Fe1 Mn7 N1 O18 (P1), element: O by r²SCAN+U, with a core hole and no reference => mean O 1s binding energy with a core hole in r2SCAN+U 529.03 eV